* TaMo10 [C2/m], neutral Ta-on-Mo antisite (site 3 of 5), 33-atom cell: DFT-HSE06 D(E) averaged from about 0.4 eV below to about 0.4 eV above E_F 0.402 states/eV per atom
* Cu5Ag4Co3 [P3m1, No. 156], Cu-site Cd (Cd_Cu) (site 2 of 5), 20% Cd doping: DFT-HSE06 D(E) averaged from about 0.4 eV below to about 0.4 eV above E_F 0.265 states/eV per atom, spin polarization near the Fermi level -13.06 %, largest on-site spin moment 2.290 Bohr magnetons